| crystal | space group | system | theory | average DOS within approximately ±0.2 eV of the Fermi level [states/eV per atom] | spin polarisation near the Fermi level [%] | highest spin magnetic moment among all atomic sites [μB] |
|---|---|---|---|---|---|---|
| NiFe₅ | Cmmm | (010) face, 7.8 Å film | GGA-PBE | 0.966 | -27.31 | 2.844 |